DFT results

Au4Ba2BiSn3 [P-4m2] / r2SCAN / mean Bader basin volume V_Bader of Ba: 27.5 Å^3 / mean Bader basin volume V_Bader of Au: 28.2 Å^3 / mean Bader basin volume V_Bader of Sn: 24.7 Å^3 / mean Bader basin volume V_Bader of Bi: 28.7 Å^3
SrScPt2Zn [I-4m2] / r2SCAN / mean Bader basin volume V_Bader of Sr: 18.4 Å^3 / mean Bader basin volume V_Bader of Sc: 11.5 Å^3 / mean Bader basin volume V_Bader of Pt: 29.7 Å^3 / mean Bader basin volume V_Bader of Zn: 16.6 Å^3
La2MgS5Zn [Cmc21] / r2SCAN / mean Bader basin volume V_Bader of La: 20.5 Å^3 / mean Bader basin volume V_Bader of Mg: 5.8 Å^3 / mean Bader basin volume V_Bader of Zn: 12.2 Å^3 / mean Bader basin volume V_Bader of S: 26.9 Å^3
C13H6F5NO2 [P-1] / r2SCAN+rVV10 / mean Bader basin volume V_Bader of C: 8.9 Å^3 / mean Bader basin volume V_Bader of H: 4.7 Å^3 / mean Bader basin volume V_Bader of O: 14.8 Å^3 / mean Bader basin volume V_Bader of N: 13.2 Å^3 / mean Bader basin volume V_Bader of F: 15.2 Å^3
KLiSrCl4 [P21/m] / r2SCAN+rVV10 / mean Bader basin volume V_Bader of K: 21.8 Å^3 / mean Bader basin volume V_Bader of Li: 3.3 Å^3 / mean Bader basin volume V_Bader of Sr: 18.7 Å^3 / mean Bader basin volume V_Bader of Cl: 34.5 Å^3
Fe3MoV4 [Pmmm] / r2SCAN / mean Bader basin volume V_Bader of V: 10.8 Å^3 / mean Bader basin volume V_Bader of Mo: 17.5 Å^3 / mean Bader basin volume V_Bader of Fe: 14.8 Å^3
Mg7Ag12Ga [R3m] / r2SCAN / mean Bader basin volume V_Bader of Mg: 6.2 Å^3 / mean Bader basin volume V_Bader of Ag: 24.3 Å^3 / mean Bader basin volume V_Bader of Ga: 17.7 Å^3
Ta6Nb5Ir [Immm] / r2SCAN / mean Bader basin volume V_Bader of Ta: 17.4 Å^3 / mean Bader basin volume V_Bader of Nb: 16.7 Å^3 / mean Bader basin volume V_Bader of Ir: 23.0 Å^3
Ga3IrSn2Y3 [P-62m] / r2SCAN / mean Bader basin volume V_Bader of Y: 16.5 Å^3 / mean Bader basin volume V_Bader of Ir: 25.8 Å^3 / mean Bader basin volume V_Bader of Ga: 18.6 Å^3 / mean Bader basin volume V_Bader of Sn: 32.6 Å^3
Ge4Ti6Zr [R-3m] / r2SCAN / mean Bader basin volume V_Bader of Zr: 15.8 Å^3 / mean Bader basin volume V_Bader of Ti: 12.2 Å^3 / mean Bader basin volume V_Bader of Ge: 23.5 Å^3
Ag2Br8Sn3 [C2/m] / r2SCAN+rVV10 / mean Bader basin volume V_Bader of Ag: 22.3 Å^3 / mean Bader basin volume V_Bader of Sn: 23.7 Å^3 / mean Bader basin volume V_Bader of Br: 36.8 Å^3
Br6KNa2Rb3 [C2/m] / r2SCAN+rVV10 / mean Bader basin volume V_Bader of Rb: 28.9 Å^3 / mean Bader basin volume V_Bader of K: 21.1 Å^3 / mean Bader basin volume V_Bader of Na: 10.5 Å^3 / mean Bader basin volume V_Bader of Br: 46.5 Å^3
CaLa2N6Ta2 [I4/mmm] / r2SCAN / mean Bader basin volume V_Bader of Ca: 11.9 Å^3 / mean Bader basin volume V_Bader of La: 19.4 Å^3 / mean Bader basin volume V_Bader of Ta: 11.1 Å^3 / mean Bader basin volume V_Bader of N: 15.0 Å^3
Mg3Ti4(PO4)6 [P-1] / r2SCAN+U / mean Bader basin volume V_Bader of Mg: 5.1 Å^3 / mean Bader basin volume V_Bader of Ti: 8.4 Å^3 / mean Bader basin volume V_Bader of P: 2.7 Å^3 / mean Bader basin volume V_Bader of O: 14.6 Å^3
AgEuPt4 [F-43m] / r2SCAN / mean Bader basin volume V_Bader of Eu: 16.6 Å^3 / mean Bader basin volume V_Bader of Pt: 18.7 Å^3 / mean Bader basin volume V_Bader of Ag: 17.7 Å^3
ordered YCu2Sn0.5Ge1.5 [P-4m2] / r2SCAN / mean Bader basin volume V_Bader of Y: 16.1 Å^3 / mean Bader basin volume V_Bader of Cu: 15.3 Å^3 / mean Bader basin volume V_Bader of Sn: 21.9 Å^3 / mean Bader basin volume V_Bader of Ge: 20.3 Å^3